Relaxed structures from a DFT study of interstitial Pt in MgZnSe2 (P-4m2)

They can include metastable forms and reference structures, such as a clean host or a free molecule. Learned potentials proposed many of the starting structures, and made any amorphous part.

A periodic cell (Mg12PtSe24Zn12, charge +4), relaxed in r2SCAN+rVV10:
49
Lattice="-4.0806 -8.1612 -5.8158 4.0806 -8.1612 5.8158 -8.1612 4.0806 5.8158" pbc="T T T"
Se -3.909 -6.3 -4.215
Zn -6.187 -6.235 -2.857
Zn -1.982 -5.815 -2.65
Zn -1.981 -10.541 -2.643
Se -2.034 -8.18 -1.677
Se -5.861 -4.104 -1.724
Se -2.052 -12.478 -1.367
Se -6.207 -8.163 -1.432
Se -1.97 -3.845 -1.424
Mg -7.822 -4.085 -0.253
Mg -4.151 -8.222 0.011
Mg -4.025 -4.075 0.04
Se -0.038 -10.195 1.427
Se -4.109 -6.151 1.468
Se -0.088 -6.087 1.486
Se -8.304 -5.972 1.53
Pt -10.194 -4.092 1.468
Se -8.313 -2.186 1.509
Se -4.139 -2.015 1.497
Se -4.106 -10.237 1.573
Se 0.175 -1.874 1.633
Zn 1.947 -6.185 2.832
Zn -6.138 -10.062 2.903
Zn -2.018 -10.134 2.854
Zn -2.103 -6.149 2.902
Zn -6.046 -6.047 2.924
Zn -6.09 -2.139 2.94
Zn -2.268 -1.993 3.04
Se 1.802 -8.168 4.22
Se -1.999 -4.075 4.218
Se -2.147 -8.173 4.291
Se -6.187 -8.08 4.257
Se -6.054 -4.094 4.317
Se -6.166 -0.093 4.273
Se -6.116 -12.231 4.577
Mg 3.772 -8.185 5.636
Mg -4.175 -8.099 5.787
Mg -0.159 -8.11 5.844
Mg -3.991 -4.069 5.824
Mg -8.083 -4.041 5.784
Mg -8.11 -8.221 5.856
Mg -0.074 -4.1 5.873
Mg -4.2 -0.049 5.852
Mg -8.081 0.069 5.876
Se -4.053 -6.102 7.392
Se -0.031 -6.109 7.422
Se -4.105 -2.062 7.414
Zn -6.178 -6.045 8.604
Zn -2.05 -6.23 8.792

A periodic cell (Mg12PtSe24Zn12, charge +2), relaxed in r2SCAN+rVV10:
49
Lattice="-4.0806 -8.1612 -5.8158 4.0806 -8.1612 5.8158 -8.1612 4.0806 5.8158" pbc="T T T"
Se -3.855 -6.323 -4.23
Zn -6.094 -6.234 -2.927
Zn -1.965 -6.099 -2.473
Zn -1.986 -10.174 -2.426
Se -6.001 -4.142 -1.642
Se -1.958 -12.318 -1.399
Se -6.164 -8.127 -1.432
Se -1.968 -3.974 -1.402
Se -2.017 -8.116 -1.095
Mg -8.174 -4.11 -0.396
Mg -4.078 -4.072 0.033
Mg -4.197 -8.133 0.183
Mg 0.115 -8.118 0.26
Se 0.057 -10.297 1.545
Se -4.062 -10.245 1.52
Se -8.361 -5.938 1.511
Se -8.344 -2.232 1.484
Se -4.092 -2.024 1.525
Se -4.169 -6.054 1.6
Se -0.022 -5.986 1.613
Pt -10.184 -4.086 1.557
Se 0.207 -1.845 1.636
Zn -6.181 -10.184 2.72
Zn -2.01 -10.216 2.859
Zn -2.1 -6.106 2.948
Zn -6.202 -6.014 2.945
Zn -6.126 -2.13 2.905
Zn -2.104 -1.944 2.977
Se -6.152 -12.299 3.943
Se -6.2 -8.173 4.133
Se -6.204 -0.004 4.133
Se 2.014 -8.178 4.184
Se -2.076 -8.205 4.259
Se -2.002 -4.025 4.257
Se -6.182 -4.057 4.352
Mg -4.192 -8.251 5.669
Mg -0.006 -8.212 5.732
Mg -4.248 0.072 5.735
Mg -4.058 -4.068 5.763
Mg 0.005 -4.1 5.818
Mg -8.027 -8.253 5.862
Mg -8.041 0.098 5.875
Se -4.095 -6.208 7.177
Se 0.109 -6.19 7.246
Se -4.161 -1.975 7.231
Zn -2.015 -6.209 8.462
Zn -6.043 -6.151 8.656
Zn -6.108 -2.005 8.705
Mg -4.05 -4.114 11.329

A periodic cell (Mg12PtSe24Zn12, charge +2, net moment 2 μB), relaxed in r2SCAN+rVV10:
49
Lattice="-4.0806 -8.1612 -5.8158 4.0806 -8.1612 5.8158 -8.1612 4.0806 5.8158" pbc="T T T"
Zn -6.132 -6.199 -2.905
Zn -2.035 -10.384 -2.762
Zn -2.01 -5.96 -2.768
Se -5.959 -4.098 -1.652
Se -2.047 -12.359 -1.464
Se -6.153 -8.167 -1.488
Se -2.048 -8.175 -1.529
Se -1.999 -3.972 -1.491
Mg -7.933 -4.077 -0.166
Mg -4.134 -8.185 0.03
Mg -4.042 -4.075 0.021
Se 0.07 -14.378 1.523
Se -4.089 -10.226 1.544
Se -0.008 -10.216 1.464
Se -4.096 -6.125 1.505
Se -0.044 -6.106 1.501
Se -8.204 -6.049 1.523
Pt -10.191 -4.088 1.472
Se -8.19 -2.096 1.51
Se -4.079 -2.026 1.511
Se 0.044 -1.978 1.55
Zn -2.02 -10.168 2.86
Zn -6.111 -10.147 2.925
Zn -6.083 -6.065 2.926
Zn -2.069 -6.133 2.904
Zn -6.078 -2.077 2.917
Zn -2.094 -2.016 2.948
Se 1.894 -8.166 4.211
Se -2.085 -8.172 4.274
Se -6.134 -8.118 4.268
Se -6.085 -4.068 4.304
Se -2.022 -4.078 4.252
Se -6.126 -0.034 4.277
Se -6.106 -12.237 4.395
Mg 3.885 -8.188 5.656
Mg -8.125 -8.192 5.809
Mg -4.109 -8.13 5.794
Mg -0.081 -8.143 5.822
Mg -8.11 -4.068 5.808
Mg -4.031 -4.07 5.817
Mg -0.04 -4.095 5.838
Mg -8.113 0.013 5.827
Mg -4.124 -0.022 5.829
Se -4.049 -6.111 7.355
Se 0 -6.121 7.37
Se -4.07 -2.044 7.375
Zn -6.136 -6.094 8.636
Zn -6.156 -2.065 8.655
Zn -2.028 -6.162 8.753

A periodic cell (Mg12PtSe24Zn12), relaxed in r2SCAN+rVV10:
49
Lattice="-4.0806 -8.1612 -5.8158 4.0806 -8.1612 5.8158 -8.1612 4.0806 5.8158" pbc="T T T"
Zn -6.226 -6.154 -2.813
Zn -2.048 -6.134 -2.417
Se -2.009 -12.235 -1.583
Se -6.12 -8.196 -1.492
Se -6.151 -4.11 -1.536
Se -2.023 -8.264 -1.379
Se -2.058 -3.997 -1.378
Mg -8.272 -4.074 -0.07
Mg -4.109 -8.19 0.065
Mg 0.051 -8.204 0.088
Mg 0.022 -4.051 0.08
Mg -4.166 -4.046 0.052
Se -0.352 -14.299 1.297
Se -7.742 -2.045 1.302
Se -4.062 -10.267 1.501
Se 0.006 -10.281 1.526
Se -8.186 -6.085 1.484
Se -4.061 -6.109 1.511
Se 0.03 -6.124 1.53
Se 0.017 -1.987 1.538
Se -4.061 -2.025 1.579
Zn -6.131 -10.254 2.807
Zn -6.131 -6.093 2.816
Zn -2.037 -10.231 2.9
Zn -10.194 -6.118 2.884
Zn -2.013 -6.129 2.893
Zn -2.01 -2.058 2.911
Zn -6.017 -2.05 3.072
Se -6.147 -12.317 4.129
Se -6.126 -8.17 4.12
Se -2.033 -8.165 4.232
Se 2.041 -8.222 4.244
Se -6.122 -4.133 4.31
Se -2.009 -4.1 4.284
Se -6.143 0.024 4.318
Mg -8.09 -8.17 5.731
Mg -4.141 -8.193 5.705
Mg 0.002 -8.211 5.773
Mg -4.053 -4.13 5.798
Mg 0.058 -4.13 5.779
Mg -4.094 0.005 5.829
Pt -6.081 -10.213 6.857
Se -4.12 -6.195 7.274
Se -0.005 -6.177 7.3
Se -4.107 -2.073 7.286
Zn -2.069 -6.209 8.602
Zn -6.123 -6.161 8.684
Zn -6.097 -2.071 8.741
Mg -4.029 -4.103 11.547

A periodic cell (Mg12PtSe24Zn12, charge -2), relaxed in r2SCAN+rVV10:
49
Lattice="-4.0806 -8.1612 -5.8158 4.0806 -8.1612 5.8158 -8.1612 4.0806 5.8158" pbc="T T T"
Zn -6.389 -6.123 -2.709
Se -2.034 -8.113 -1.574
Se -2.036 -4.136 -1.604
Se -1.996 -12.254 -1.501
Se -6.155 -8.222 -1.412
Se -6.251 -4.031 -1.421
Mg -4.075 -4.065 -0.089
Mg -4.04 -8.183 0.011
Mg -0.034 -4.084 -0.015
Mg -8.409 -3.842 0.01
Mg -4.024 -12.273 0.057
Mg -8.13 -8.156 0.183
Se -0.032 -10.231 1.503
Se -4.011 -6.074 1.457
Se 0.005 -6.138 1.532
Se -8.191 -5.969 1.46
Se -3.933 -2.08 1.533
Se 0.058 -2.026 1.517
Se -4.128 -10.219 1.567
Se -0.362 -14.279 1.716
Se -7.763 -2.032 1.745
Zn -10.158 -2.046 2.562
Zn -6.114 -5.879 2.734
Zn -2.064 -10.232 2.898
Zn -2.03 -6.157 2.937
Zn 2.055 -6.153 2.938
Zn -10.151 -6.118 2.937
Zn -1.93 -2.05 2.929
Zn -5.826 -2.059 3.109
Zn -6.113 -10.248 3.195
Se -6.183 -12.603 4.09
Se -6.164 -7.865 4.059
Se -2.089 -8.199 4.309
Se 2.08 -8.211 4.299
Se -1.984 -4.106 4.325
Se -6.01 -4.095 4.407
Se -6.045 -0.041 4.436
Mg -8.042 -12.128 5.841
Pt -6.22 -10.202 5.803
Mg -4.274 -8.434 5.751
Mg -8.032 -8.277 5.832
Mg 0.009 -8.235 5.776
Mg -8.162 -4.1 5.785
Mg -3.984 -4.151 5.927
Se -4.173 -6.316 7.228
Se -0.078 -6.222 7.302
Se -4.035 -2.091 7.435
Zn -2.163 -6.421 8.575
Zn -6.132 -6.153 8.696

A periodic cell (Mg12PtSe24Zn12, charge -1, net moment 1 μB), relaxed in r2SCAN+rVV10:
49
Lattice="-4.0806 -8.1612 -5.8158 4.0806 -8.1612 5.8158 -8.1612 4.0806 5.8158" pbc="T T T"
Zn -6.328 -6.132 -2.725
Se -2.036 -8.133 -1.569
Se -2.04 -4.132 -1.59
Se -2.02 -12.25 -1.508
Se -6.209 -4.049 -1.452
Se -6.137 -8.213 -1.441
Mg -4.072 -4.08 -0.061
Mg -4.044 -12.255 0.045
Mg -4.042 -8.185 0.013
Mg -0.032 -4.093 -0.01
Mg -8.332 -3.919 0.015
Mg -8.129 -8.165 0.136
Se -0.029 -10.227 1.513
Se -4.022 -6.096 1.482
Se 0.003 -6.138 1.531
Se -8.173 -6.023 1.491
Se -3.97 -2.075 1.532
Se 0.041 -2.037 1.513
Se -4.124 -10.214 1.57
Se -0.25 -14.291 1.655
Se -7.865 -2.043 1.701
Zn -10.168 -2.054 2.663
Zn -6.098 -5.931 2.766
Zn -2.061 -10.219 2.901
Zn 2.025 -10.233 2.89
Zn -2.024 -6.152 2.938
Zn -10.171 -6.125 2.927
Zn 2.044 -6.142 2.932
Zn -1.953 -2.053 2.924
Zn -6.133 -10.24 3.11
Zn -5.874 -2.068 3.078
Se -6.159 -12.508 4.146
Se -6.151 -7.96 4.137
Se -2.076 -8.193 4.312
Se 2.06 -8.202 4.287
Se -1.998 -4.102 4.316
Se -6.04 -4.104 4.386
Se -6.062 -0.037 4.4
Mg -8.101 -12.183 5.819
Pt -6.226 -10.204 5.804
Mg -4.207 -8.355 5.782
Mg -8.096 -8.234 5.823
Mg 0.007 -8.221 5.786
Mg -8.171 -4.098 5.798
Mg -4 -4.132 5.901
Se -4.14 -6.259 7.273
Se -0.034 -6.194 7.315
Se -4.056 -2.08 7.413
Zn -2.11 -6.375 8.595

A periodic cell (Mg12PtSe24Zn12, charge +1, net moment 1 μB), relaxed in r2SCAN+rVV10 with forces of up to 0.12 eV/Å left:
49
Lattice="-4.0806 -8.1612 -5.8158 4.0806 -8.1612 5.8158 -8.1612 4.0806 5.8158" pbc="T T T"
Pt -3.112 -8.154 -3.09
Zn -6.288 -6.111 -2.883
Se -2.029 -12.285 -1.478
Se -6.201 -8.165 -1.531
Se -6.213 -4.083 -1.524
Se -2.073 -4.04 -1.476
Se -1.91 -8.162 -1.097
Mg -4.2 -8.163 0.043
Mg -8.249 -4.077 0.04
Mg -4.173 -4.092 -0.013
Se -0.153 -14.343 1.516
Se -4.128 -10.221 1.514
Se -8.115 -6.144 1.519
Se -4.108 -6.108 1.52
Se 0.005 -6.056 1.541
Se -8.136 -1.997 1.503
Se -4.147 -2.039 1.486
Se -0.119 -1.988 1.513
Se -0.02 -10.281 1.56
Zn -6.145 -10.224 2.89
Zn -2.106 -10.22 2.897
Zn 2.03 -10.21 2.902
Zn -10.075 -6.289 2.904
Zn -6.102 -6.136 2.929
Zn -2.069 -6.126 2.878
Zn -6.13 -2.02 2.916
Zn -2.176 -2.038 2.91
Zn -10.1 -1.85 2.881
Se -2.054 -8.164 4.231
Se 1.96 -8.164 4.236
Se -2.039 -4.08 4.244
Se -6.152 -12.252 4.269
Se -6.101 -8.188 4.274
Se -6.065 -4.076 4.268
Se -6.128 0.025 4.27
Mg -8.101 -8.174 5.788
Mg -0.05 -8.163 5.788
Mg -4.055 -8.134 5.779
Mg -4.035 -4.08 5.802
Mg -0.039 -4.073 5.8
Mg -8.136 0.004 5.776
Mg -4.122 -0.022 5.828
Mg -7.861 -4.094 6.01
Se -4.123 -6.118 7.323
Se -0.08 -6.122 7.297
Se -4.103 -2.054 7.34
Zn -2.089 -6.113 8.688
Zn -6.121 -2.037 8.721
Mg -4.151 -4.084 11.496

A periodic cell (Mg12PtSe24Zn12, charge +3, net moment 1 μB), relaxed in r2SCAN+rVV10:
49
Lattice="-4.0806 -8.1612 -5.8158 4.0806 -8.1612 5.8158 -8.1612 4.0806 5.8158" pbc="T T T"
Se -3.899 -6.316 -4.237
Zn -6.138 -6.243 -2.888
Zn -2.011 -10.36 -2.557
Zn -1.997 -5.983 -2.571
Se -5.919 -4.129 -1.676
Se -2.025 -12.397 -1.391
Se -2.054 -8.17 -1.375
Se -6.186 -8.147 -1.421
Se -1.976 -3.933 -1.423
Mg -7.963 -4.093 -0.296
Mg -4.045 -4.07 0.046
Mg -4.179 -8.179 0.115
Mg 0.065 -8.13 0.109
Se -0.002 -10.249 1.494
Se -4.152 -6.101 1.542
Se -8.338 -5.956 1.528
Pt -10.201 -4.09 1.485
Se -8.333 -2.204 1.504
Se -4.113 -2.018 1.524
Se -4.097 -10.245 1.566
Se -0.077 -6.047 1.55
Se 0.166 -1.865 1.618
Zn -2.024 -10.178 2.872
Zn -6.156 -10.132 2.865
Zn -2.119 -6.127 2.936
Zn 1.984 -6.136 2.854
Zn -6.132 -6.021 2.949
Zn -6.111 -2.127 2.929
Zn -2.163 -1.964 3.005
Se 1.876 -8.176 4.197
Se -6.194 -8.115 4.216
Se -2.01 -4.049 4.245
Se -6.182 -0.041 4.216
Se -6.123 -12.246 4.279
Se -2.123 -8.189 4.287
Se -6.128 -4.066 4.347
Mg 3.902 -8.187 5.57
Mg -4.187 -8.161 5.754
Mg -0.1 -8.156 5.806
Mg -4.031 -4.059 5.806
Mg -4.223 0.004 5.811
Mg -8.089 -8.232 5.855
Mg -0.045 -4.1 5.854
Mg -8.073 0.068 5.87
Se -4.066 -6.139 7.307
Se -4.123 -2.019 7.348
Se 0.028 -6.144 7.354
Zn -6.118 -6.11 8.634
Zn -2.036 -6.185 8.675

A periodic cell (Mg12PtSe24Zn12, charge +3, net moment 3 μB), relaxed in r2SCAN+rVV10 with forces of up to 0.11 eV/Å left:
49
Lattice="-4.0806 -8.1612 -5.8158 4.0806 -8.1612 5.8158 -8.1612 4.0806 5.8158" pbc="T T T"
Zn -2.058 -10.214 -2.886
Zn -6.416 -6.126 -2.726
Zn -2.009 -6.124 -2.745
Se -6.111 -8.191 -1.566
Se -2.047 -12.252 -1.545
Se -2.04 -8.183 -1.525
Se -6.077 -4.068 -1.547
Se -2.025 -4.067 -1.515
Mg -0.089 -12.142 0.004
Mg -8.122 -8.177 -0.006
Mg -4.088 -8.157 -0.018
Mg -8.063 -4.169 0.003
Mg -4.055 -4.133 0.011
Mg -0.018 -4.103 0.044
Mg -0.075 -0.095 -0.003
Mg -0.045 -8.142 0.055
Se -4.045 -10.201 1.488
Se -8.177 -6.161 1.545
Se -4.061 -2.05 1.48
Se 0.02 -2.059 1.535
Se -8.12 -2.041 1.541
Se -0.009 -14.284 1.558
Se 0.007 -10.184 1.552
Se -4.056 -6.159 1.553
Se 0 -6.119 1.552
Zn -6.121 -10.211 2.682
Zn -6.112 -5.867 2.726
Zn -2.042 -10.179 2.889
Zn -2.005 -6.113 2.936
Zn 2.031 -6.12 2.905
Zn -2.027 -2.074 2.868
Zn 2.004 -10.187 2.95
Zn -5.828 -2.038 3.082
Se -6.097 -12.164 4.288
Se -6.113 -8.247 4.278
Se -2.026 -8.167 4.277
Se 2.036 -8.144 4.282
Se -6.161 -4.075 4.326
Se -2.063 -4.069 4.267
Se -6.127 0.01 4.322
Mg -0.019 -4.04 5.749
Mg 0.005 -8.162 5.787
Mg -3.993 -8.062 5.811
Mg -4.064 -4.073 5.798
Pt -6.133 -10.189 5.933
Se -0.034 -6.084 7.298
Se -4.121 -2.045 7.312
Se -4.127 -6.08 7.367
Zn -2.067 -6.35 8.552

A periodic cell (Mg12PtSe24Zn12, charge +3, net moment 1 μB), relaxed in r2SCAN+rVV10:
49
Lattice="-4.0806 -8.1612 -5.8158 4.0806 -8.1612 5.8158 -8.1612 4.0806 5.8158" pbc="T T T"
Zn -2.16 -6.22 -3.003
Zn -6.021 -6.147 -2.869
Se -2.027 -12.264 -1.573
Se -2.073 -8.173 -1.554
Se -2.226 -3.96 -1.574
Se -6.173 -8.163 -1.504
Se -5.928 -3.945 -1.461
Mg -4.104 -8.224 -0.042
Mg -0.055 -4.007 -0.03
Mg -0.044 -0.095 -0.021
Mg -8.152 -4.029 0.062
Mg -4.038 -4.307 0.305
Se -0.062 -14.328 1.446
Se 0.031 -10.212 1.401
Se -0.018 -6.11 1.419
Se -4.184 -10.244 1.488
Se -8.103 -6.123 1.503
Se -4.076 -2.072 1.55
Se 0.01 -2.053 1.543
Se -8.203 -2.024 1.612
Se -4.017 -6.349 1.675
Zn -2.143 -10.21 2.625
Zn -6.131 -6.181 2.937
Zn -10.149 -6.124 2.855
Zn -1.917 -6.134 2.89
Zn -1.963 -2.045 2.944
Zn -6.164 -10.234 2.977
Zn -6.18 -2.054 2.967
Se 1.863 -8.331 4.244
Se -1.815 -8.333 4.32
Se -6.045 -8.198 4.314
Se -6.07 -4.118 4.261
Se -2.011 -4.126 4.263
Se -6.153 -0.019 4.308
Se -6.121 -12.248 4.354
Pt 0.015 -10.226 4.352
Mg -8.135 -8.245 5.725
Mg -8.151 -4.03 5.693
Mg -4.008 -8.268 5.809
Mg -4.042 -4.073 5.781
Mg 0.03 -4.09 5.763
Mg -4.127 -0.044 5.87
Mg 0.061 -7.995 6.131
Se -3.888 -6.159 7.239
Se -4.095 -2.111 7.392
Se 0.064 -5.951 7.503
Zn -5.927 -6.142 8.41
Zn -6.189 -1.97 8.602
Zn -1.996 -6.118 8.83

A periodic cell (Mg12PtSe24Zn12, charge +1, net moment 1 μB), relaxed in r2SCAN+rVV10:
49
Lattice="-4.0806 -8.1612 -5.8158 4.0806 -8.1612 5.8158 -8.1612 4.0806 5.8158" pbc="T T T"
Zn -6.316 -6.15 -2.766
Zn -2.038 -6.13 -2.497
Se -2.015 -12.257 -1.551
Se -6.12 -8.197 -1.504
Se -6.127 -4.091 -1.532
Se -2.024 -8.246 -1.438
Se -2.041 -4.017 -1.431
Mg -8.23 -4.144 -0.075
Mg -4.097 -8.182 0.043
Mg -4.124 -4.082 0.039
Mg 0.033 -8.188 0.07
Mg 0.018 -4.094 0.072
Se -0.3 -14.31 1.349
Se -7.833 -2.045 1.345
Se -4.068 -10.246 1.499
Se 0.001 -10.247 1.543
Se -8.177 -6.119 1.497
Se -4.053 -6.125 1.517
Se 0.021 -6.141 1.549
Se -4.052 -2.041 1.546
Se 0.021 -2.038 1.549
Zn -6.132 -10.236 2.801
Zn -6.116 -6.096 2.818
Zn -2.056 -10.215 2.889
Zn -10.184 -6.151 2.892
Zn -2.019 -6.137 2.907
Zn -2.012 -2.069 2.914
Zn -5.928 -2.05 3.086
Se -6.139 -12.294 4.158
Se -6.125 -8.17 4.154
Se -2.026 -8.181 4.258
Se 2.043 -8.199 4.271
Se -6.134 -4.126 4.295
Se -2.027 -4.103 4.283
Se -6.143 0.017 4.303
Mg -8.107 -8.111 5.748
Mg -4.115 -8.118 5.71
Mg -8.125 3.983 5.745
Mg 0.005 -8.2 5.787
Mg -4.067 -4.113 5.795
Mg 0.03 -4.105 5.78
Mg -4.094 -0.014 5.823
Pt -6.106 -10.207 6.704
Se -4.117 -6.159 7.3
Se -0.011 -6.157 7.299
Se -4.109 -2.071 7.298
Zn -2.065 -6.191 8.62
Zn -6.121 -6.129 8.696
Zn -6.099 -2.068 8.736

A periodic cell (Mg12PtSe24Zn12, charge +1, net moment 1 μB), relaxed in r2SCAN+rVV10:
49
Lattice="-4.0806 -8.1612 -5.8158 4.0806 -8.1612 5.8158 -8.1612 4.0806 5.8158" pbc="T T T"
Mg -4.06 -8.153 -5.726
Zn -2.048 -10.206 -2.914
Zn -6.104 -6.079 -2.884
Zn -2.03 -6.139 -2.885
Se -2.039 -8.188 -1.539
Se -6.096 -8.129 -1.541
Se -2.031 -4.081 -1.531
Se -6.122 -4.045 -1.516
Se -2.044 -12.165 -1.407
Mg -8.136 -8.093 -0.06
Mg -4.064 -8.169 -0.011
Mg -8.155 -4.075 0.004
Mg -4.07 -4.066 -0.014
Mg -4.128 -12.226 0.06
Mg 0.013 -12.211 0.092
Se -0.429 -6.175 1.356
Se -8.208 -6.124 1.504
Se -4.137 -6.121 1.496
Se -8.188 -2.038 1.513
Se -4.08 -2.039 1.514
Se 0.011 -14.262 1.564
Se -4.095 -10.174 1.558
Se 0.008 -10.16 1.574
Se -0.016 -2.042 1.574
Zn -6.172 -6.163 2.839
Zn -6.137 -2.074 2.835
Zn -2.046 -10.18 2.919
Zn -2.076 -2.003 2.913
Zn -5.983 -10.187 3.095
Zn -2.303 -6.07 3.084
Zn 2.154 -6.099 3.288
Se -6.118 -4.124 4.197
Se -6.114 -0.038 4.238
Se -6.14 -12.267 4.323
Se -6.146 -8.123 4.329
Se -2.05 -8.142 4.315
Se -2.064 -4.03 4.323
Se 2.061 -8.205 4.376
Mg -8.122 -4.156 5.744
Mg -4.092 -8.146 5.843
Mg -4.146 -4.091 5.8
Mg -8.15 0.101 5.792
Mg -0.018 -8.141 5.854
Pt -6.298 -1.835 6.686
Se -3.901 -2.008 7.25
Se -4.087 -6.102 7.356
Se 0.018 -6.107 7.365
Zn -6.11 -6.128 8.732
Zn -2.028 -6.096 8.688

A periodic cell (Mg12PtSe24Zn12), relaxed in r2SCAN+rVV10 with forces of up to 0.18 eV/Å left:
49
Lattice="-4.0806 -8.1612 -5.8158 4.0806 -8.1612 5.8158 -8.1612 4.0806 5.8158" pbc="T T T"
Mg -4.093 -8.139 -5.79
Zn -6.456 -5.88 -2.97
Pt -4.461 -7.124 -2.752
Se -2.069 -12.238 -1.56
Se -6.132 -8.39 -1.499
Se -1.964 -8.236 -1.542
Se -6.24 -3.956 -1.519
Se -2.01 -4.045 -1.516
Mg -4.124 -4.163 -0.122
Mg -4.044 -8.155 -0.046
Mg -8.167 -8.119 0.011
Mg -8.263 -4.001 0.013
Se 0.498 -14.116 1.151
Se -4.035 -2.106 1.429
Se -4.112 -10.185 1.499
Se -8.136 -6.077 1.483
Se -4.063 -6.13 1.479
Se 0.007 -6.105 1.518
Se 0.044 -2.077 1.467
Se -0.04 -10.13 1.565
Se -8.064 -2.015 1.572
Zn -10.175 -6.159 2.843
Zn -2.016 -2.168 2.803
Zn -6.154 -10.207 2.883
Zn 2.015 -10.18 2.916
Zn -2.115 -10.118 2.895
Zn -6.085 -6.1 2.854
Zn -2.044 -6.146 2.881
Zn -6.004 -2.056 2.866
Zn -10.088 -2.013 2.979
Se -6.167 -12.264 4.238
Se -6.127 -8.126 4.213
Se -6.07 -0.009 4.244
Se -2.086 -8.132 4.301
Se 2.038 -8.141 4.296
Se -6.094 -4.081 4.262
Se -2.065 -4.129 4.25
Mg -8.185 -7.94 5.712
Mg -4.143 -8.174 5.819
Mg -0.015 -8.197 5.782
Mg -4.077 -4.079 5.8
Mg -8.102 -4.049 5.821
Mg -0.037 -4.026 5.757
Mg -8.108 -0.021 5.769
Se -0.161 -6.101 7.232
Se -4.152 -6.117 7.319
Se -4.102 -2.028 7.309
Zn -2.135 -6.125 8.706
Zn -6.116 -2.05 8.714

A periodic cell (Mg12PtSe24Zn12), relaxed in r2SCAN+rVV10 with forces of up to 0.12 eV/Å left:
49
Lattice="-4.0806 -8.1612 -5.8158 4.0806 -8.1612 5.8158 -8.1612 4.0806 5.8158" pbc="T T T"
Zn -6.138 -6.12 -2.933
Se -1.924 -8.023 -1.555
Se -6.074 -4.082 -1.566
Se -6.143 -8.152 -1.543
Se -2.039 -4.067 -1.539
Se -2.02 -12.492 -1.35
Mg -4.025 -8.302 -0.151
Mg -8.107 -4.018 -0.065
Mg -4.061 -4.127 -0.002
Mg -0.017 -4.07 0.013
Se -0.334 -1.883 1.214
Se -4.019 -6.234 1.428
Se -7.993 -6.078 1.429
Se 0.008 -14.198 1.528
Se -4.056 -10.225 1.514
Se 0.026 -10.134 1.529
Se 0.025 -6.131 1.5
Se -4.127 -2.093 1.53
Se -8.155 -2.01 1.487
Zn -2.026 -6.21 2.849
Zn -9.907 -5.854 2.788
Zn -6.087 -10.189 2.879
Zn -2.018 -10.208 2.893
Zn -5.984 -6.132 2.87
Zn -6.141 -2.04 2.894
Zn -2.107 -2.037 2.941
Zn -10.178 -1.946 2.864
Pt 0.402 -3.068 3.206
Se -6.077 -12.232 4.252
Se -6.099 -8.15 4.267
Se -2.004 -8.191 4.285
Se 2.047 -8.194 4.266
Se -2.073 -4.183 4.256
Se -6.06 -4.099 4.25
Se -6.14 -0.023 4.31
Mg -8.125 -12.028 5.712
Mg 0.033 -8.211 5.825
Mg -8.092 -8.065 5.848
Mg -4.049 -8.137 5.785
Mg -8.077 -4.054 5.786
Mg -4.07 -4.071 5.835
Mg -4.088 -0.006 5.802
Mg -0.057 -4.128 5.854
Se -4.067 -6.122 7.338
Se -4.063 -2.028 7.341
Se -0.029 -6.177 7.36
Zn -2.046 -6.16 8.742
Zn -6.095 -6.136 8.725
Zn -6.12 -2.113 8.703

A periodic cell (Mg12PtSe24Zn12, charge +4), relaxed in r2SCAN+rVV10:
49
Lattice="-4.0806 -8.1612 -5.8158 4.0806 -8.1612 5.8158 -8.1612 4.0806 5.8158" pbc="T T T"
Zn -2.131 -6.3 -2.965
Zn -6.021 -6.175 -2.889
Se -6.198 -8.212 -1.576
Se -2.186 -3.967 -1.578
Se -2.002 -12.228 -1.489
Se -2.026 -8.213 -1.477
Se -5.939 -3.949 -1.468
Mg -4.138 -8.253 -0.079
Mg -0.027 -0.098 -0.009
Mg 0.018 -12.312 0.06
Mg -8.179 -4.055 0.07
Mg -4.019 -4.444 0.238
Se -4.072 -2.085 1.255
Se -0.007 -6.08 1.444
Se -0.03 -14.365 1.496
Se -4.298 -10.233 1.487
Se -8.093 -6.151 1.487
Se 0.097 -2.073 1.519
Se -8.232 -2.031 1.585
Se 0.029 -10.2 1.702
Se -4.052 -6.412 1.685
Zn -2.33 -10.227 2.708
Zn -1.945 -6.107 2.845
Zn -1.901 -2.054 2.835
Zn -10.097 -6.129 2.888
Zn -6.222 -2.079 2.905
Zn -6.239 -10.2 3.028
Zn -6.159 -6.195 2.956
Se 1.878 -8.322 4.244
Se -6.082 -4.112 4.243
Se -2.056 -4.091 4.192
Se -6.113 -0.039 4.226
Se -1.832 -8.328 4.309
Se -6.127 -12.241 4.351
Pt 0.024 -10.224 4.371
Se -6.107 -8.171 4.379
Mg -0.028 -4.045 5.726
Mg -4.031 -8.26 5.807
Mg -8.107 -4.032 5.79
Mg -4.053 -4.03 5.757
Mg -4.126 -0.062 5.841
Mg -8.146 0.058 5.757
Mg 0.059 -7.873 6.079
Se -3.818 -6.131 7.189
Se -4.126 -2.099 7.402
Se 0.082 -5.883 7.495
Zn -5.758 -6.146 8.473
Zn -6.186 -1.871 8.615
Zn -1.964 -6.094 8.822
